Simulation summary

## amorphous SiO2 with 4.1 OH per nm², reaction O-H* + SiH2I2 → O-SiHI2* + H2 (first ligand exchange), 1.45 nm² cell
transition-state theory on HSE06-D3(BJ)//r²SCAN+rVV10 results
remark: r2SCAN+rVV10 missed its lab check on barriers; a lower path may exist; one patch of a glass that a learned potential made
log10 of the rate of crossing the barrier in s⁻¹ (from the gas at 1 Torr, per free site, 200 °C): -5.1
log10 of the rate of crossing the barrier in s⁻¹ (from the gas at 1 Torr, per free site, 300 °C): -4.2
log10 of the rate of crossing the barrier in s⁻¹ (from the gas at 1 Torr, per free site, 400 °C): -3.6
log10 of the rate constant of crossing the barrier in s⁻¹ (from the adsorbed state, 100 °C): -6.5
log10 of the rate constant of crossing the barrier in s⁻¹ (from the adsorbed state, 200 °C): -2.7
log10 of the rate constant of crossing the barrier in s⁻¹ (from the adsorbed state, 300 °C): -0.3

## 2×1-reconstructed Si(001) with rebonded SB steps, otherwise H-terminated, reaction SiHCl3(g) → SiCl3* + H* (dissociative adsorption) at two neighbouring rebonded atoms at a step's foot (bare Si and bare Si), 4.73 nm² cell
transition-state theory on rev-vdW-DF2//r²SCAN+rVV10 results
remark: r2SCAN+rVV10 missed its lab check on barriers
log10 of the rate of crossing the barrier in s⁻¹ (from the gas at 1 Torr, per free site, 600 °C): 4.3
log10 of the rate of crossing the barrier in s⁻¹ (from the gas at 1 Torr, per free site, 800 °C): 3.9
log10 of the rate of crossing the barrier in s⁻¹ (from the gas at 1 Torr, per free site, 1000 °C): 3.7